{"compound": "HCOOH* → CHOH* + O* on Mo(321) precovered with 1.2 C6H6/nm²", "system": "slab area 1.67 × 10⁻¹⁴ cm² per cell", "method": "r²SCAN+rVV10//rev-vdW-DF2", "remark": "the same calculation in rev-vdW-DF2 missed its lab check on clean surfaces' barriers", "activation barrier relative to the adsorbed reactant [eV]": 0.53, "reverse barrier height, Eb,rev, from products at infinite separation on the surface [eV]": 1.72}
{"compound": "β-Si3N4(10-10) with surface densities of 4.5 nm⁻² for NH2 and 4.5 nm⁻² for NH", "system": "band of the rock of CH3 bonded to N (the highest in wavenumber of 3 such; 3 modes per cell) at the reacting site after the step N-H* + Hf(NMe2)4 → N-Hf(NMe2)3* + HNMe2, computational cell 1.3 nm² in area", "method": "r²SCAN+rVV10", "remark": "such values missed their lab check in r2SCAN+rVV10; the product may have lower forms", "lowest harmonic frequency in the band [1/cm]": 1265, "max. harmonic freq. in the band [1/cm]": 1278, "harmonic vibrational wavenumber for light polarised along the surface normal [1/cm]": 1277, "IR frequency in the harmonic approximation, with the E-field along the surface [1/cm]": 1268}